Calculated properties

NaInSe2(10-14) surface (R-3m)
functional: r²SCAN+rVV10
ionization potential: 5.43 eV

MgZn2S3 (Fdd2), (100) surface
functional: r²SCAN+rVV10
ionization potential: 6.44 eV

rhombohedral LaOF (R-3m), (0001) surface
functional: r²SCAN
ionization potential: 6.01 eV

Mg2In2Te5 (P-3m1), (0001) surface
functional: r²SCAN
ionization potential: 4.93 eV

CaSnGeO5 (P-1), (110) surface
functional: r²SCAN
ionization potential: 6.88 eV

La8Sc7RhO24(021) surface (P-1)
functional: r²SCAN
ionization potential: 4.85 eV

rhombohedral SmOF(0001) surface
functional: r²SCAN
remark: 4f levels left out
ionization potential: 6.48 eV

Ag2CuSbS4 (I-42m), (101) surface
functional: r²SCAN
ionization potential: 5.50 eV

CuCdAlTe3(010) surface (Cm)
functional: r²SCAN+rVV10
ionization potential: 5.08 eV

CuC6O4N6H4(010) surface (P2_1/c)
functional: r²SCAN+rVV10
ionization potential: 6.50 eV

Na2NiSnO4(111) surface (P2/m)
functional: r²SCAN+U
ionization potential: 4.77 eV

Ga2SbP (P-4m2), (112) surface
functional: r²SCAN
ionization potential: 4.95 eV

elpasolite Cs2LiLuCl6(111) surface
functional: r²SCAN
ionization potential: 6.61 eV

Sc3AsTe3(100) surface (I4_132)
functional: r²SCAN
ionization potential: 4.95 eV

HgZn3Se4(010) surface (Pmn2_1)
functional: r²SCAN
ionization potential: 5.82 eV

Ba8In6O17(010) surface (C2/m)
functional: r²SCAN
ionization potential: 3.10 eV

K4BaI6(130) surface (Cmcm)
functional: r²SCAN+rVV10
ionization potential: 5.63 eV

CNSOF5(001) surface (P-1)
functional: r²SCAN+rVV10
ionization potential: 8.76 eV

ZrF4(213) surface (I4/mmm)
functional: r²SCAN+rVV10
ionization potential: 10.04 eV

Tl3ScSe3(001) surface (P2_1/m)
functional: r²SCAN
ionization potential: 4.21 eV

CaHgO2(01-12) surface (R-3m)
functional: r²SCAN
ionization potential: 5.44 eV

Dy2Se3(100) surface (Pnma)
functional: r²SCAN+rVV10
remark: 4f levels left out
ionization potential: 5.52 eV

GaBO3 (P3121), (01-12) surface
functional: r²SCAN
ionization potential: 7.80 eV

Na2HgSiSe4(100) surface (I-42m)
functional: r²SCAN+rVV10
ionization potential: 5.78 eV